Formula	Space group	Method	Result
C20H20Br4O8	P-1	r2SCAN+rVV10	ΔHf -0.3 eV atom⁻¹
NpBrCl2	Cc	r2SCAN+rVV10	electron effective mass at 8° from c* 8.9 m0; me* along b 30 m0; conduction-band effective mass at 8° from the a axis 31 m0
MgIrGa4	C2/m, No. 12	r2SCAN meta-GGA	absorption cross section per particle volume (C_abs/V) for a small sphere immersed in water, 400 to 700 nm 13 μm²/μm³; absorption cross section per particle volume (C_abs/V) for a small sphere immersed in water, 700 to 1350 nm 4.2 μm²/μm³
Sc3RhPt2	Cmmm, No. 65	r2SCAN meta-GGA	ΔHf -1.2 eV atom⁻¹
Tl5Te2At	I4/mcm, No. 140	r2SCAN+rVV10	occupation n_6s per Tl atom 1.8; band center ε_6s − E_VBM of occupied Tl states -5.25 eV; occupation n_6p per Tl atom 1.2; occupation n_5s per Te atom 1.7; band center ε_5s − E_VBM of occupied Te states -10.68 eV; occupation n_5p per Te atom 4.3
VNiRhZn	P4mm, No. 99	r2SCAN meta-GGA	occupation n_3d per V atom 3.9; occupied V 3d band centre relative to EF -2.28 eV; occupation n_3d per Ni atom 8.9; occupied Ni 3d band centre relative to EF -2.39 eV; occupation n_4d per Rh atom 8.4; occupied Rh 4d band centre relative to EF -3.15 eV
Sc8GaC4	I4/m, No. 87	r2SCAN meta-GGA	avg. Bader vol. (Sc) 12.8 Å³; avg. Bader vol. (Ga) 41.0 Å³; avg. Bader vol. (C) 19.5 Å³
CeY2PuO8	Pmmm, No. 47	r2SCAN+U	Vzz(Y) 3.04 ×10²¹ V/m²; (Vxx − Vyy)/Vzz at the Y site 0.20